At the HSE06 on r2SCAN geometries level, Si-doped β-Ga₂O₃ (C2/m, 8.33% of Ga sites substituted, 3.2×10²¹ cm⁻³) (r2SCAN cell dimensions of the dopant-free crystal, periodic neutral dopants on 4-coordinate sites with O ligands, spin-orbit effects excluded) (remark: not checked against measurements) shows a Fermi level relative to the conduction band minimum of the undoped host at the same electron concentration with a jellium background of 2.039 eV.
According to PBEsol (partly with r2SCAN force constants) + T-matrix and Boltzmann transport, B on Sb's site in zinc-blende GaSb (F-43m) (charge -2, no free-carrier scattering, 1e20 defects/cm³) (remark: the same calculation in r2SCAN missed its lab check on dopants that give free carriers; the defect's scattering is probably a little low; the host's gap nearly or wholly closes in this functional) has a κL (300 K, boundary MFP 20 nm) of 3.11 W/(m·K), a κL (300 K, boundary MFP 100 nm) of 6.14 W/(m·K) and a κL (300 K, boundary MFP 1000 nm) of 12.1 W/(m·K).
At the RPBE//rev-vdW-DF2 level, the elementary step CH₃CH₂CH₂CH₃* + * → CH₃CH₂CH₂CH₂* + H* on W(110) shows a transition-state energy relative to the gas-phase reactant of 1.23 eV.
According to ωB97M-V/C-PCM//B3LYP-D4, the aqueous cleavage of the Si-O bond of Si(OH)2F-OSiH3 (a cluster model of SiO2) by water (helped by acetic acid) (plus 3 explicit H2O, etchant conc. 1 M, proceeding associatively) (remark: this method missed its lab check) has a ΔG(TS4) vs. separated reactants (Si–O cleavage, 25 °C) of 56.3 kJ/mol and a ΔG(separated reactants → product complex) at 25 °C of 29.4 kJ/mol.
At the r2SCAN+rVV10 level, a vacuum-separated ZrO₂ (001) slab containing 8 cation planes and constructed from the non-centrosymmetric orthorhombic structure (space group Pca2_1) (polar direction [001], H₂O taken up on top and bottom (2 each per 27 Å² cell), faces identified by the polarization of the freshly cut slab) (remark: not checked against measurements; the film left that phase as it relaxed, and what it became depends on the search) shows a d_1,2 (cation layers numbered from the P+ surface) of 2.771 Å, a d_2,3 (cation layers numbered from the P+ surface) of 2.360 Å, a d_3,4 (cation layers numbered from the P+ surface) of 2.824 Å, a d_4,5 (cation layers numbered from the P+ surface) of 2.337 Å, a d_5,6 (cation layers numbered from the P+ surface) of 2.832 Å and a d_6,7 (cation layers numbered from the P+ surface) of 2.332 Å.
According to scalar-relativistic PBE0, an isolated pair of neutral He and Se atoms (lowest electronic state found, relative to the separate atoms) (remark: not checked against measurements) has an interatomic potential energy U(r) at r = 0.7 Å of 56.03 eV, an interatomic potential energy U(r) at r = 0.8 Å of 32.93 eV, an interatomic potential energy U(r) at r = 0.9 Å of 19.58 eV, an interatomic potential energy U(r) at r = 1 Å of 11.86 eV, an interatomic potential energy U(r) at r = 1.1 Å of 7.401 eV and an interatomic potential energy U(r) at r = 1.2 Å of 4.823 eV.
At the harmonic transition-state theory on optB88-vdW//rev-vdW-DF2 level, the reaction cyclo[CCCH2CHCHCHCH2CH]* + O* → cyclo[CCCH2CHCHCCH2CH]* + OH* on Rh(111) (remark: the same calculation in rev-vdW-DF2 missed its lab check on barriers) shows a log10 of the site-normalized forward rate constant in s⁻¹ at unit coverages, 200 °C of -1.4, a log10 of the site-normalized forward rate constant in s⁻¹ at unit coverages, 300 °C of 1.2, a log10 of the site-normalized forward rate constant in s⁻¹ at unit coverages, 400 °C of 3.0 and a 300 °C reverse rate constant per site at unit coverages, log10(k/s⁻¹) of 3.4.
At the B2GP-PLYP-D3(BJ)//ωB97X-D3(BJ) level, gas-phase negative ion formation via e⁻ + MnF₄ → MnF₃⁻ + F (remark: not checked against measurements) shows a thermodynamic energy threshold E_thr at 0 K of -1.39 eV.
According to DFT (PBEsol), polar orthorhombic (Pca21) HfO2 with Al on 6.25% of the cation sites and compensating vacancies on 1.56% of the O sites ((111) film at -2% biaxial strain, one quasi-random Hf30Al2O63 cell, uniform polarization reversal with the polar and spacer layers swapping roles) (remark: not checked against measurements; the polar phase is strongly distorted) has a total energy change on polarization reversal with the dopant configuration frozen of 13.0 meV per formula unit and a spontaneous polarisation along c, taken as half the switched charge of 38.3 μC cm⁻².
According to ωB97X-D3(BJ), gaseous VI2 (name: vanadium diiodide) has a zero-point energy EZP of 0.036 eV.
According to transition-state theory on rev-vdW-DF2//r2SCAN+rVV10, the reaction [C6H6N]* + Ru(tmm)(CO)3 → [C6H6N]Ru(tmm)(CO)2* + CO (Ru(tmm)(CO)3 = tricarbonyl(trimethylenemethane)ruthenium) at a full inhibitor layer of aniline (bound by aniline + OH* → C6H6N* + H2O; 3.8 per nm²), less one molecule per cell, on disordered RuO2 layer on Ru(0001), with 3.8 OH per nm² (a model of ruthenium's native oxide) (1.57 nm² cell, gas at 10 Pa) (remark: not checked against measurements; a spectator ligand has slipped on or left its metal; from a constrained structure, not a true saddle; its electronic state is in doubt; one patch of a glass that a learned potential made; the true top may be higher; with estimated vibrations) has a log₁₀ of the net reaction rate per surface site (s⁻¹) at 150 °C, side reactions ignored of -26.1, a log₁₀ of the net reaction rate per surface site (s⁻¹) at 250 °C, side reactions ignored of -21.4 and a log₁₀ of the net reaction rate per surface site (s⁻¹) at 350 °C, side reactions ignored of -18.1.
According to ωB97X-D3(BJ), the gas-phase conversion of SiHCl₃ to SiHCl₂OCH₃ via protonolysis by CH₃OH with release of HCl has a r(Si–Cl) of the reacting bond in the first reactant of 2.03 Å, a Mayer's bond order for the reacting silicon-chlorine bond in the first-listed reactant of 1.22, a Hirshfeld charge q_Si in reactant 1 of 0.35 e, an internuclear distance of the reacting H–O bond in the second reactant of 0.96 Å and a Mayer bond order of the reacting H-O bond in the second reactant of 0.98.
According to rev-vdW-DF2//r2SCAN+rVV10, the reaction Zr(OCH3)2* + 2 F* → Zr vacancy + ZrF2(OCH3)2(g) at a top Zr atom (originally bonded to 6 F) on β-ZrF₄ (100) surface (1.54 nm² slab cell) (remark: not checked against measurements; a state may be metastable) has a desorption energy of the etching product of 3.15 eV.
At the hybrid DFT (HSE06) level, an O vacancy holding one H (charge 0; as H on metal; the missing O was bonded to 1 In, 1 Ga and 1 Zn; nearest metals In at 1.9 Å, Zn at 2.1 Å, Ga at 2.3 Å, In at 3.3 Å and In at 3.4 Å) in amorphous In-Ga-Zn oxide (In:Ga:Zn = 2:3:1) (remark: not checked against measurements; a learned potential made the glass; it may ionize in a larger cell) shows an energy above the average of the two neighbouring charge states (positive values indicate a form that is never stable) of 0.46 eV.
According to HSE06 on r2SCAN geometries, an O atom (neighbours Zn at 1.93 Å (which has 3 O), Zn at 1.95 Å (4 O), Zn at 2.00 Å (4 O), Zn at 2.00 Å (5 O); 2.51 Å from the defect) at interstitial H (charge 0; as H on metal; nearest metals Zn at 1.7 Å, Zn at 1.7 Å, Ga at 2.8 Å, Zn at 2.8 Å and Zn at 3.1 Å) in amorphous InGaZnO_x (In/Ga/Zn molar ratio 1/3/6) (remark: a learned potential made the glass; the structure isn't a minimum in HSE06; this form is never the stable one in HSE06) has a ¹⁷O isotropic hyperfine coupling constant of -23.7 MHz, a principal value of A(¹⁷O) with the smallest magnitude of -5.3 MHz, a principal ¹⁷O HFCC (middle in magnitude) of -5.5 MHz and a ¹⁷O hyperfine principal value (largest in magnitude) of -60.2 MHz.
According to optB88-vdW//rev-vdW-DF2, the reaction Ti(CH3CH(CH3)O)3(NH3)* → Ti(CH3CH(CH3)O)3(NH2)* + H* on N/Ti-terminated TiN(100) (remark: this method puts whole depositions too far uphill) has an energy change of the surface reaction, each species adsorbed on its own of -0.83 eV.
At the r2SCAN+rVV10 level, a lone Zr atom on free-standing defective graphene with a two-atom vacancy (adatom at its binding site) shows an electrons lost by Zr according to Bader charge analysis of 1.94 e, a m_Hirshfeld(Zr) of 0.00 μB, a spin moment of the whole cell (N↑ − N↓) of 0 μB and a d_min(Zr–C) of 2.16 Å.
At the ωB97M-V/C-PCM//B3LYP-D4 level, the aqueous cleavage of the Sn-O bond of Sn(OH)3-OSn(OH)3 (a cluster model of SnO2) by F⁻ (6 further explicit waters, etchant at 1 mol/L, a path on which the metal first binds the new group) (remark: this method missed its lab check; includes the metal's uptake of water; the metal may hold too few waters; forms with a further bridge, which can be much lower, were left out) shows a complexation free energy at 25 °C (reactant complex minus separated reactants) of -131.3 kJ/mol, a Gibbs free energy difference ΔG at 25 °C of transition state 1 (Sn-F formation accompanied by H transfer) with respect to the sum of the isolated reactants of -94.4 kJ/mol, a ΔG of the first intermediate (bond unbroken, new non-aqua ligand on the metal) vs. separated reactants at 25 °C of -166.3 kJ/mol, a Gibbs free energy of the second transition state (H transfer) relative to the separated reactants at 25 °C of -85.3 kJ/mol, a ΔG(IM2) relative to isolated reactants (bond unbroken, new metal-bound group other than H₂O, T = 25 °C) of -89.5 kJ/mol and a ΔG(separated reactants → product complex) at 25 °C of -118.9 kJ/mol.
At the PBEsol (partly with r2SCAN force constants) + T-matrix and Boltzmann transport level, Mg at the In position in InAs (q = -1, defect density 1×10²⁰ cm⁻³, without phonon-carrier scattering) (remark: the same calculation in r2SCAN missed its lab check on dopants that give free carriers; the defect's scattering is probably a little low; the change in the bonds probably reaches beyond the atoms calculated; the host's gap nearly or wholly closes in this functional) shows a κL (300 K, defect IFC perturbation only) of 16.6 W/(m·K).
At the PBEsol on HSE06 geometries level, an O vacancy (charge +2; 3.0 Å into the amorphous SiO2 from the interface at the Si face (0001) of 4H-SiC; nearest its centre are Si at 1.8 Å, O at 2.0 Å and O at 2.1 Å) in a stack of nitrided SiO₂ on the (0001) and (000-1) faces of 4H-SiC (remark: atoms' shifts narrowly missed their lab check; one small model of the interface) shows an initial-state shift in the 2p binding energy of one silicon atom caused by the defect centered 1.8 Å away of 2.19 eV, an initial-state shift in the 1s binding energy of one oxygen atom caused by the defect centered 2.0 Å away of 1.62 eV, an initial-state shift in the 1s binding energy of one oxygen atom caused by the defect centered 2.1 Å away of 1.33 eV, an initial-state shift in the 1s binding energy of one oxygen atom caused by the defect centered 2.3 Å away of 2.01 eV, an initial-state shift in the 1s binding energy of one oxygen atom caused by the defect centered 2.4 Å away of 1.77 eV and an initial-state shift in the 2p binding energy of one silicon atom caused by the defect centered 2.4 Å away of 1.97 eV.
At the rev-vdW-DF2 level, the reaction CH2C(O)CHC(CH)O* → CH2C(O)CHC(C)O* + H* on Ru(0001) (remark: not checked against measurements) shows an energy change of the surface reaction, each species adsorbed on its own of -0.20 eV.
At the rev-vdW-DF2 on r2SCAN+rVV10 geometries level, the reaction Si-CH3 + HBr → Si-Br + CH4 of one molecule with one Si-CH3 bond in organosilicate glass (SiCOH) with CH3/Si = 2/3 (Si₂₇C₁₈O₄₅H₅₄ model) (scissile bond of 1.85 Å chosen to give a low-energy product, attacked Si center bearing 3 O and 1 C, departing C bearing 3 H and 1 Si, angled 111°, 111° and 111° from that bond) (remark: the same calculation in r2SCAN+rVV10 missed its lab check on reaction energies; the glass is a bond-switching model) shows a reaction energy ΔE (from the isolated molecule and bare glass, byproduct released as gas, negative if favorable) of -1.04 eV.
According to transition-state theory on HSE06-D3(BJ)//r2SCAN+rVV10, hydridodimethylaluminium adsorbed on non-crystalline Si₃N₄ with 4.3 surface NH₂ and 4.3 surface NH per square nanometer (1.16 nm² supercell, gas pressure 10 Pa) (remark: not checked against measurements; one patch of a glass that a learned potential made; the slab has a lower form) has a log10 of the equilibrium fractional coverage by the intact molecule at 250 °C, ignoring reactions of 0.0.
According to rev-vdW-DF2, the (311) NiSi₂ surface (Fm3̄m) (outer planes as cut: Si/Ni/Si/Si at depths of 0.0/0.4/0.8/1.6 Å) (remark: not checked against measurements; in this method the crystal is unstable against its neighbouring phases) has a surface energy per unit area of 1.4 J/m^2.